Calculated properties

r2SCAN+rVV10 gives the band of the Ga-H stretch of GaH bonded to three N (2 modes per cell) at the reacting site before the step H* + H* → H2(g) (at two neighbouring top atoms (Ga-H and Ga-H); with H on three top atoms in four) on H-covered Al0.25Ga0.75N(0001) (1.0 nm² cell) (remark: not checked against measurements) an IR intensity per cell from the dynamic dipole normal to the surface of 50 km/mol. rev-vdW-DF2 predicts that the band of the umbrella of CH3 bonded to C (one mode per cell) at the reacting site after the step Hf-O-H* + ZnEt2 → Hf-O-ZnEt* + C2H6 (earlier: HfCl4 binds at O-H and loses Cl as HCl, then H2O replaces the grafted group's Cl with OH, releasing HCl (three times)) on hydroxylated (101) face of α-cristobalite SiO$_2$ with 4.9 OH nm⁻² present as single silanols (1.6 nm² cell) (remark: not checked against measurements; the product may have lower forms) has an IR intensity per cell from the dynamic dipole normal to the surface of 0.4 km/mol. rev-vdW-DF2 gives the band of the umbrella of CH3 bonded to Si (3 modes per cell) at the reacting site after the step SiMe3(NMe2) → SiMe3* + NMe2* on clean Cu(111) (0.9 nm² cell) (remark: not checked against measurements; the product may have lower forms) an IR intensity per cell from the dynamic dipole normal to the surface of 0.6 km/mol. rev-vdW-DF2 gives the band of the Si-H stretch of SiH bonded to Si (one mode per cell) at the reacting site after the step SiH2Cl* → SiH* + HCl(g) (at two bonded surface atoms (Si-SiH2Cl and Si-H)) on otherwise H-covered Si(110) (1.3 nm² cell) (remark: not checked against measurements; the product may have lower forms) an IR intensity per cell from the dynamic dipole normal to the surface of 7.6 km/mol. rev-vdW-DF2 gives the band of the O-H stretch of hydrogen-bonded OH bonded to two Hf (the lower in wavenumber of 2 such; one mode per cell) at the reacting site after the step O-H* + O-HfCl3* → (O)2HfCl2* + HCl (earlier: HfCl4 binds at O-H and loses Cl as HCl; one surface proton had also moved) on hydroxylated m-HfO$_2$(001) with 7.6 bridging OH/nm² (1.1 nm² cell) (remark: not checked against measurements; the product may have lower forms) an IR intensity per cell from the dynamic dipole normal to the surface of 1.1 km/mol. r2SCAN+rVV10 gives the band of the skeletal bend at N bonded to two C, Ru and Ti (the lower in wavenumber of 2 such; one mode per cell) at the reacting site after the step Ti(NMe2)4 → Ti(NMe2)3* + NMe2* on Ru(0001), with a quarter layer of O in hcp hollows (2×2) (1.0 nm² cell) (remark: not checked against measurements; the product may have lower forms) an IR intensity per cell from the dynamic dipole normal to the surface of 2.1 km/mol. r2SCAN+rVV10 gives the band of the C-H stretch of CH3 bonded to N (the higher in wavenumber of 2 such; 2 modes per cell) at the reacting site after the step SiMe3(NMe2) → SiMe3* + NMe2* on bare W(110) (1.1 nm² cell) (remark: not checked against measurements; the product may have lower forms) an IR intensity per cell from the dynamic dipole normal to the surface of 49 km/mol. DFT-PBEsol gives the band of the bend of CH bonded to two C and Ru (mixed with the C-C stretch of CH bonded to two C and Ru; the 4th highest in wavenumber of 6 such; 2 modes per cell) at the reacting site after the step RuCp2 → Ru(C5H5)* + C5H5* on bare Ir(111) (1.0 nm² cell) (remark: not checked against measurements; the product may have lower forms) an IR intensity per cell from the dynamic dipole normal to the surface of 0.0 km/mol. rev-vdW-DF2 gives the band of the C-H stretch of CH3 bonded to N (the highest in wavenumber of 3 such; one mode per cell) at the reacting site after the step O-H* + Hf(NMe2)4 → O-Hf(NMe2)3* + HNMe2 on AlN(10-10) with all Al on-top sites singly occupied by OH and all N on-top sites by H (0.9 nm² cell) (remark: not checked against measurements; the product may have lower forms) an IR intensity per cell from the dynamic dipole normal to the surface of 1.2 km/mol. rev-vdW-DF2 predicts that the band of the rock of CH2 bonded to C and N (mixed with the rock of CH3 bonded to C; one mode per cell) at the reacting site after the step N-H* + Hf(NEtMe)4 → N-Hf(NEtMe)3* + HNEtMe on β-Si3N4(0001) with 6.0 NH2 and 6.0 NH per nm² (1.5 nm² cell) (remark: not checked against measurements; the product may have lower forms) has an IR intensity per cell from the dynamic dipole normal to the surface of 0.0 km/mol. DFT-PBEsol predicts that the band of the Al-O stretch of OH bonded to two Al and Zn (one mode per cell) at the reacting site after the step O-SiMe3* + ZnEt2 → O-ZnEt* + SiMe3Et (earlier: SiMe3(NMe2) binds at O-H and loses NMe2 as HNMe2) on hydroxyl-covered (0001) face of alpha-Al$_2$O$_3$ with 15.3 bridged OH groups/nm² (1.4 nm² cell) (remark: not checked against measurements; another conformer than in r2SCAN+rVV10; the product may have lower forms; less sure, as it couples to atoms that were held) has an IR intensity per cell from the dynamic dipole normal to the surface of 15 km/mol. DFT-PBEsol predicts that the band of the bend of CH bonded to two C and O (the higher in wavenumber of 2 such; one mode per cell) at the reacting site after the step AlMe2(OiPr) → AlMe(OiPr)* + Me* on clean Mo(110) (1.1 nm² cell) (remark: not checked against measurements; the product may have lower forms) has an IR intensity per cell from the dynamic dipole normal to the surface of 3.7 km/mol. r2SCAN+rVV10 predicts that the band of the Si-H stretch of SiH bonded to two Ge and Si (one mode per cell) at the reacting site after the step Si-H* + Hf(NMe2)4 → Si-Hf(NMe2)3* + HNMe2 on (2×1)-reconstructed Si$_{0.5}$Ge$_{0.5}$(100) surface with each dimer atom capped by a single H (1.2 nm² cell) (remark: not checked against measurements; one random arrangement of the alloy; the product may have lower forms) has an IR intensity per cell from the dynamic dipole normal to the surface of 19 km/mol. rev-vdW-DF2 gives the band of the antisymmetric Mo-O stretch of O bonded to Ga and Mo (mixed with the Ga-O stretch of O bonded to Ga and Mo; one mode per cell) at the reacting site after the step MoO2Cl2 → MoO2Cl* + Cl* on clean (010) surface of the β polymorph of Ga$_2$O$_3$ (1.4 nm² cell) (remark: not checked against measurements; other bonds also changed, which the equation doesn't show; the product may have lower forms) an IR intensity per cell from the dynamic dipole normal to the surface of 13 km/mol.